First-principles data

At the PBEsol with the coupling to phonons, with spin-orbit coupling level, Os3ReTiZr2Hf (P4mm, #99) shows a linear specific heat coefficient including spin-orbit effects of 14.02 mJ/(mol K²).
According to PBEsol with the coupling to phonons, with spin-orbit coupling, InY2Te4 (R-3m, #166) has a linear specific heat coefficient including spin-orbit effects of 21.28 mJ/(mol K²).
At the PBEsol with the coupling to phonons, with spin-orbit coupling level, Th2CN (R-3m, #166) shows a linear specific heat coefficient including spin-orbit effects of 8.93 mJ/(mol K²).